Calculated properties

Compound & Space group & Case & Method & Remark & Defect formation energy [eV] \\
\hline
Ba2TiNbO6 & Fm-3m & neutral Nb vacancy, 40-atom cell, μi = μi(pure element) & HSE06 & doubtful: it includes the strain energy of another functional's geometry & 5.95 \\
Y2Pt5Cu5 & Pmmm & neutral Y-on-Pt antisite (next to 4 Cu, 5 Pt and 3 Y), 24-atom cell, from the pure elements & GGA-PBEsol & - & 0.71 \\
Ca3Ni4Sn4 & I-43m & neutral Ca antisite on the Sn site, 33-atom cell, μi = μi(pure element) & r²SCAN+rVV10 & - & 1.58 \\
Ga2TeS & - & neutral Ga vacancy (next to 1 Ga and 3 S) in a sheet, 48-atom cell, μi = μi(pure element) & r²SCAN & doubtful & 2.81 \\
Ba2PdAuAl4 & Amm2 & neutral Au vacancy, 32-atom cell, μi = μi(pure element) & GGA-PBEsol & - & 2.50 \\
Ti4TaC4 & I4/m & neutral C interstitial, 36-atom cell, μi = μi(pure element) & r²SCAN+SOC & doubtful: it includes the strain energy of another functional's geometry & -2.55 \\
HfRu2FeC & P4/mmm & neutral Hf-on-Ru antisite, 30-atom cell, from the pure elements & r²SCAN & - & 1.43 \\
Pd5Al3 & P63/mcm & neutral Pd vacancy (8-fold site), 32-atom cell, Al-rich & MACE-MPA-0 (machine-learned potential) & - & 0.12 \\